Calculations on monoclinic ordered SiTe0.5S1.5 (No. 4) with r2SCAN+rVV10 yield a κ_lat along the a axis at 300 K from the phonon Boltzmann equation in r2SCAN of 5.03 W/(m·K), a lattice thermal conductivity along the b axis at 300 K (BTE, r2SCAN) of 2.31 W/(m·K), a c-axis lattice thermal conductivity at 300 K from the Boltzmann transport equation with r2SCAN of 0.86 W/(m·K), a mean free path above which phonons carry half of the heat at 300 K (Boltzmann transport, r²SCAN) of 34.6 nm, an isotropic average of the lattice thermal conductivity tensor at 300 K without isotopic disorder (phonon Boltzmann equation, r2SCAN meta-GGA) of 2.76 W/(m·K) and a four-phonon scattering rate of heat-carrying phonons normalized to their total rate at 300 K (Boltzmann equation, r2SCAN functional) of 9.4 %.
With r2SCANh, we obtain for tetragonal Si2C (No. 96) a mean atomic volume of 12.4 A^3/atom.
With r²SCAN, we obtain for tetragonal Lu3Mg2GaTi2O12 (No. 142) a shear modulus of 78 GPa and a modulus of elasticity of 201 GPa.
Calculations on Mn2OsN (P-6m2) with OFR2 yield a crystal density of 13.14 g/cm³ and a density of states at the Fermi energy of 0.77 per eV per atom.